Crystal; Symmetry; System; Functional; Remark; Smallest-magnitude principal value of the ¹⁷⁷Hf hyperfine tensor [MHz]; Hafnium-177 hyperfine interaction tensor eigenvalue with the middle absolute value [MHz]; Principal component of A(¹⁷⁷Hf) with the largest absolute value [MHz]
HfO2; Pca21; Zr on Hf's site, charge -1, spin 1/2, about C1 symmetry, nucleus: Hf with 7 O at 2.04 to 2.27 Å, 3.52 Å from the atom with the most spin; HSE06; "hardly checked against measurements for such a metal; the electron may be partly the host's own; the isotropic part lacks core polarization"; 14.8; 15.6; 16.4